First-principles data

When orthorhombic Ba<sub>6</sub>Mg<sub>2</sub>In (Fmmm) is calculated with PBEsol, the lowest optical phonon frequency at Γ (imaginary shown as negative) is 34.80 cm^-1.
We ran PET-MAD-S 1.6 (machine-learned potential) on rhombohedral LaPdAuIn (R3m) and found that its lowest optical phonon frequency at Γ (imaginary shown as negative) is 57.30 cm^-1.
We ran PET-MAD-S 1.6 (machine-learned potential) on hexagonal CaVB<sub>4</sub> (P6/mmm) and found that its lowest optical phonon frequency at Γ (imaginary shown as negative) is 236.2 cm^-1.
When tetragonal SrCa<sub>2</sub>Al (P4mm) is calculated with PBEsol, the lowest optical phonon frequency at Γ (imaginary shown as negative) is 87.70 cm^-1.
We ran PBEsol on orthorhombic V<sub>5</sub>Al (Cmmm) and found that its lowest optical phonon frequency at Γ (imaginary shown as negative) is 146.2 cm^-1.
We ran Stillinger-Weber (force field) on monoclinic Cd<sub>6</sub>S<sub>5</sub>Te (C2) and found that its lowest optical phonon frequency at Γ (imaginary shown as negative) is 91.05 cm^-1.
We ran PBEsol on orthorhombic WTiO<sub>4</sub> (P2<sub>1</sub>2<sub>1</sub>2) and found that its lowest optical phonon frequency at Γ (imaginary shown as negative) is -138.2 cm^-1.
We ran PBEsol on hexagonal Mg<sub>3</sub>Y<sub>3</sub>CuGe<sub>2</sub> (P-62m) and found that its lowest optical phonon frequency at Γ (imaginary shown as negative) is 114.8 cm^-1.